Within r²SCAN+rVV10 with HSE06 band edges, I4/mcm TiSb2(110) on C2/m MgV2O6(001) (remark: this method failed a lab check: a barrier's change between two metals on one substrate) is found to have a Schottky barrier Φn of 0.54 eV and a Schottky barrier Φp of 3.44 eV.
bilayer ScAgP2Se6 was studied in r²SCAN+rVV10, where its perpendicular interlayer spring constant per unit area (k⊥) equals 42.2 GPa/nm, its ks equals 15.8 GPa/nm and its interlayer distance between facing atomic planes equals 3.223 Å.
the Pb(111)–fluorite-structured SrF₂(111) interface was studied in r²SCAN+rVV10 with HSE06 band edges, where its Schottky barrier Φn equals 3.48 eV.
Within r²SCAN+rVV10, orthorhombic BiNbO₄(100) with an orthorhombic Ru₅Si₃(010) overlayer (remark: this method failed a lab check: work of separation) is found to have a W_sep of 1.91 J/m2.
Immm Nb3B4(001) on Fm-3m Li2O(111) was studied in r²SCAN+rVV10 with HSE06 band edges (remark: this method failed a lab check: a barrier's change between two metals on one substrate), where its Schottky barrier Φn equals 2.28 eV and its Schottky barrier Φp equals 4.39 eV.
Within r2SCAN, ScSi on Si(001), with segregated Pd is found to have an areal energy density of the interface of 0.76 J/m2.
Within r²SCAN+rVV10, TaN(101̄1) (P6̄2m) with a TiSi₂(111) (Fddd) overlayer is found to have a W_sep of 2.55 J/m2, a shortest interatomic distance across the interface of 1.80 Å and a V_CPD of 0.49 eV.
Within r2SCAN, the NiSi₂/Si(110) metal-semiconductor junction, with interfacial Sb is found to have an areal energy density of the interface of 1.01 J/m2.
the PdCu₃/InAlP₂(001) metal-semiconductor junction was studied in r²SCAN with HSE06 band edges (remark: this method failed its lab check), where its Schottky barrier Φn equals 1.14 eV and its Schottky barrier Φp equals 1.09 eV.
P63/mmc LaSeF(10-10) on Fm-3m CdF2(110) was studied in r²SCAN+rVV10, where its W_sep equals 0.75 J/m2, its shortest interatomic distance across the interface equals 2.12 Å and its interfacial dipole equals 0.97 eV.
Within r²SCAN with HSE06 band edges, the crystalline NbAlC₂–amorphous ZrO₂ interface, interfacial oxygen 7 nm⁻² (remark: a learned potential made the glass; doubtful) is found to have a Schottky barrier Φp of 3.835 eV.
Within r²SCAN+rVV10 with HSE06 band edges, a rhombohedral GeTe(112̄0)/orthorhombic SrZrO₃(010) heterostructure is found to have a VBM of GeTe relative to SrZrO₃ of 3.27 eV and a CBM of GeTe relative to SrZrO₃ of -1.33 eV.
hexagonal K₃Bi(0001) with a hexagonal Ti₂GaC(0001) overlayer was studied in r²SCAN+rVV10 (remark: this method failed a lab check: work of separation), where its W_sep equals 1.01 J/m2.
the Al₃Cu–amorphous SiO₂ interface was studied in r²SCAN with HSE06 band edges (remark: a learned potential made the glass; doubtful), where its Schottky barrier Φp equals 5.476 eV.
monolayer MoS2 on HfTe2 was studied in r²SCAN+rVV10, where its unrelaxed work of separation W_sep equals 0.264 J/m2, its interlayer spacing at the contact equals 3.509 Å, its contact work function equals 4.888 eV and its vacuum level with the sheet relative to that without it equals 0.040 eV.
tetragonal InGaSb₂(100) [zincblende (110)] with an orthorhombic HfGe₂(010) overlayer was studied in r²SCAN+rVV10, where its shortest interatomic distance across the interface equals 2.71 Å and its interfacial dipole equals -0.73 eV.
a rhombohedral InSe(0001)/monoclinic Al₂O₃(100) heterostructure was studied in r²SCAN+rVV10 with HSE06 band edges, where its VBM of InSe relative to Al₂O₃ equals 2.23 eV and its CBM of InSe relative to Al₂O₃ equals -3.28 eV.
Within HSE06, Zr in place of Ti at the interface of C49-TiSi2(010) on Si0.5Ge0.5(001) (1.62×10¹⁴ per cm²) (remark: an idealized interface; the same calculation in r2SCAN failed its lab check) is found to have a segregation energy E_seg referenced to C49-TiSi₂ bulk (negative = favors interface) of -0.38 eV and an electron Schottky barrier height shift, doped minus undoped of -0.02 eV.
amorphous Be₀.₇Sr₀.₃O deposited on GaN was studied in r²SCAN with hybrid band edges (remark: a learned potential made the glass), where its valence band offset (barrier for holes) equals 1.585 eV.
H as an interstitial at the interface of In0.5Ga0.5P on GaAs(001) (1.56×10¹⁴ per cm²) was studied in HSE06, where its E(interstitial in GaAs bulk) − E(main interface site) equals 0.20 eV, its energy at an interstitial site in the interface with respect to the main interfacial site equals 0.00 eV and its E(interstitial in In₀.₅Ga₀.₅P bulk) − E(main interface site) equals -0.09 eV.
the crystalline MoVN₂–amorphous ZrO₂ interface, interfacial oxygen 2 nm⁻² was studied in r2SCAN (remark: a learned potential made the glass), where its separated-electrode WF equals 4.811 eV and its unrelaxed work of separation equals 3.048 J/m2.
Within r²SCAN+rVV10 with HSE06 band edges, monolayer WSe2 on Ni(100) (remark: this method failed a lab check: a barrier's change between two contacts, against spectra) is found to have a Schottky barrier Φn of 0.846 eV and a Schottky barrier Φp of 0.903 eV.
Within r²SCAN+rVV10, cubic ZnSe(110) with a hexagonal NiAs(101̄0) overlayer (remark: this method failed a lab check: work of separation) is found to have a W_sep of 0.38 J/m2.
1L GeSe on a Ti₂CCl₂ electrode was studied in r²SCAN+rVV10, where its unrelaxed work of separation W_sep equals 0.271 J/m2, its interlayer spacing at the contact equals 3.402 Å, its contact work function equals 4.562 eV and its vacuum level with the sheet relative to that without it equals 0.086 eV.